SrTa₂O₆ (P-31m, No. 162), hole carriers | HSE06+SOC | S at carrier concentration 1e+18 cm⁻³ and T = 300 K: 742 uV/K | S at carrier concentration 1e+19 cm⁻³ and T = 300 K: 544 uV/K | S at carrier concentration 1e+20 cm⁻³ and T = 300 K: 347 uV/K | S at carrier concentration 1e+21 cm⁻³ and T = 300 K: 155 uV/K
rhombohedral BiI3 (R-3) | HSE06+SOC | thermoelectric power of the undoped crystal at 900 K: -538 uV/K
BaZr₂F₁₀ (C2/c, No. 15), hole carriers | r2SCAN+SOC (remark: The holes are so heavy that they may hop rather than move in bands, which the calculation assumes) | S at carrier concentration 1e+18 cm⁻³ and T = 300 K: 778 uV/K | S at carrier concentration 1e+19 cm⁻³ and T = 300 K: 580 uV/K | S at carrier concentration 1e+20 cm⁻³ and T = 300 K: 381 uV/K | S at carrier concentration 1e+21 cm⁻³ and T = 300 K: 180 uV/K
NiIn2SnO6 (R3), at 600 K | r2SCAN+U | size of cubic forces relative to harmonic forces in per cent for classical thermal motion: 21 | Γ_4ph as a percentage of Γ_total for heat-carrying phonons: 8 | off-diagonal contribution to lattice thermal conductivity in percent: 9